Simulation summary

- layered hexagonal (held flat) Al0.67Sc0.33N with C on 4.17% of the anion sites and O on 4.17% of the anion sites, stress-free, one quasi-random Al32Sc16C2N44O2 cell: r2SCAN+rVV10 average AIM (Bader) charge of Al 2.50 e, average AIM (Bader) charge of Sc 1.88 e, average AIM (Bader) charge of N -2.31 e, average AIM (Bader) charge of O -1.54 e, average AIM (Bader) charge of C -2.86 e
- Mo(CO)6 adsorbed on Si-terminated tetragonal MoSi2(112) precovered with 4.8 H per nm², 1.65 nm² cell: rev-vdW-DF2 d(Mo–C) in the adsorbate 2.06 angstrom, d(C–O) in the adsorbate 1.15 angstrom
- the reaction RhH(CO)4* → RhH(CO)3* + CO* on Rh(111) precovered with 7.9 O per nm², 1.01 nm² cell: optB88-vdW//rev-vdW-DF2 (remark: the same calculation in rev-vdW-DF2 missed its lab check on clean surfaces' barriers; the layer rearranges into a higher form than its reference, and a lower one may exist; the search may have missed a lower arrangement of the layer; no saddle, and the path may rise further) maximum energy along the proposed reaction path, relative to the gas-phase reactant -1.47 eV
- Cl-doped 2H-WSe2 (P63/mmc) with 1.56% of Se sites substituted (5.0×10²⁰ cm⁻³), bulk layered material, ordered neutral dopants, lattice constants fixed at pristine r2SCAN+rVV10 values, SOC neglected: LAK on r2SCAN+rVV10 geometries (remark: the same calculation in HSE06 missed its lab check; the mass is rough, as the band is strongly mixed) optical (conductivity) effective mass of electrons 0.615 m₀, unscreened plasma energy ħω_p 1.06 eV
- β-Si3N4(10-10) terminated with 4.5 NH2 and 4.5 NH per nm², at an adsorbed HCl coverage of 3.0 per nm², 1.32 nm² supercell: rev-vdW-DF2//r2SCAN+rVV10 ΔV_vac relative to the unmodified surface, referenced to the bulk-like potential in the slab interior 1.40 eV
- bare monoclinic ZrO2(001), ordered monolayer of the sulfonic acid C12H26O3S (R-SO3H → RSO3* + H*, R = dodecyl, H* on a surface anion), 2.48 molecules per nm², 2 per cell: BEEF-vdW on rev-vdW-DF2 geometries (remark: not checked against measurements; the surface may rebuild to a lower form; includes a rearrangement of the surface) reaction energy per molecule relative to the uncoated surface and gas-phase molecules (negative = favorable) -2.97 eV
- amorphous In-Ga mixed oxide with a molar In-to-Ga ratio of 1:5, metal with a share of the trapped electrons at an O vacancy holding one H (charge -1; with two electrons trapped on metals): LAK on r2SCAN geometries (remark: such values missed their lab check, which had only other elements; a learned potential made the glass; some sites may ionize in a larger cell; some sites include a lasting rearrangement of the glass; most sites are probably less stable than at charge +1) ¹¹⁵In C_Q magnitude (mean of 13 In sites) 322 MHz, minimum magnitude of the ¹¹⁵In quadrupolar coupling constant C_Q over 13 In sites 128 MHz, ¹¹⁵In C_Q magnitude (max. of 13 In sites) 469 MHz, SD (1σ) of abs(C_Q) for ¹¹⁵In over 13 In sites 82 MHz
- Mo at the coincidence-site interface formed by Cu(111) and wurtzite-type AlN(000-1) with N termination, one impurity atom per 0.72 nm², near-coincidence match of 13:9 surface cells, in-plane rotation 13.9°, misfit accommodated by straining AlN -2.2% and -2.2%: GGA-PBEsol (remark: the same calculation in r2SCAN missed its lab check; an idealized interface, with no sites tried inside the AlN; the cell's two interfaces act on each other across the thin layer; the fracture surfaces are metastable; the conductor would break within itself first; includes a transfer of charge that parted faces wouldn't have) change in ideal work of separation per segregant atom, Rice-Wang thermodynamic model, segregant on the AlN fracture surface (negative if embrittling) -4.12 eV